Simulation summary

Q: What does r2SCAN meta-GGA give for a H substitutional on O (site 2 of 4) in Ba4Ti3O10 (barium titanium oxide) [Fmm2, #42] (on 1 of 20 sublattice sites)?
A: The ΔE_sub is 4.49 eV.